Cd1 Mn2 Ti1 (No. 123) was studied in PBEsol (remark: doubtful), where its E_form equals 0.1 eV atom⁻¹.